Simulation summary

Crystal; Space group; Functional; Remark; Mean electron effective mass [electron masses]
magnesium aluminum gallium oxide (Mg3AlGaO6); R3m, rhombohedral; SOGGA; -; 0.32
Rb2Na2ZrS3Se; P1; DFT-r2SCAN; -; 0.65
GaBP2; P-4m2, tetragonal; DFT-PBEsol; doubtful: the gap is so narrow that the bands may be inverted; 0.25
As2SSe2; R-3m, rhombohedral; r2SCAN+D4; -; 0.15
Sr2Ca4TeSe2S3; C2, monoclinic; DFT-PBEsol; doubtful; 0.38
LuSbO4; I4_1/a, tetragonal; vdW-DF2; -; 0.33
K2MgGeO4; I-4, tetragonal; DFT-r2SCAN; -; 0.42
MgCdZn3Se5; R3m; DFT-PBEsol; -; 0.10
AgBiOSe; P4/nmm, tetragonal; DFT-r2SCAN; -; 0.19
SrBa2PbTeSe3; Pm, monoclinic; vdW-DF3-opt1; -; 0.41
Sn2Ge3Si3; Cm, monoclinic; DFT-r2SCAN; -; 0.20
francium zinc telluride (Fr2ZnTe2); Ibam, orthorhombic; DFT-PBEsol; -; 0.18